| crystal | space group | theory | result |
|---|---|---|---|
| hexagonal GaMgPt | P63/mmc | DFT-HSE06 | near-Fermi-level density of states (DOS, window half-width ≈ 0.2 eV) 0.250 states/eV per atom |
| Hf3GeN | Cmcm | DFT-r2SCAN | longest N bond length in the first coordination shell 2.284 Å |
| orthorhombic O3RuYb | Pnma | r²SCAN+rVV10 | near-Fermi-level density of states (DOS, window half-width ≈ 0.4 eV) 0.593 states/eV per atom; degree of spin polarisation around EF -93.12 %; largest on-site spin moment 0.783 μB |
| tetragonal Cu4Ga2HfSc | P4/mmm | LDA (VWN) | theoretical energy gap 0.00 eV |